Calculated properties

| formula | symmetry | system | theory | remark | result |
|---|---|---|---|---|---|
| gaseous SiCl3(NMe2) | - | name: trichloro(dimethylamino)silane | G0W0@ωB97X-D3(BJ)//ωB97X-D3(BJ) | - | binding energy of occupied level 7 counted down from the HOMO, degenerate levels counted once 13.8 eV; binding energy of occupied level 8 counted down from the HOMO, degenerate levels counted once 14.4 eV; binding energy of occupied level 9 counted down from the HOMO, degenerate levels counted once 14.4 eV; binding energy of occupied level 10 counted down from the HOMO, degenerate levels counted once 14.5 eV; binding energy of occupied level 11 counted down from the HOMO, degenerate levels counted once 16.1 eV; binding energy of occupied level 12 counted down from the HOMO, degenerate levels counted once 16.2 eV |
| monoclinic HfO2 | P21/c | Nb on Hf's site next to interstitial H, net spin 1 μB at charge -1 and 2 μB at charge -2, in a metastable form at charge -1 | r2SCAN + one-dimensional multiphonon theory with HSE06 coupling | the pair isn't bound at some charges; such values missed their lab check badly, and real capture can be far faster | direct MPE electron capture cross section at 300 K (initial charge -1) 3e-17 cm² |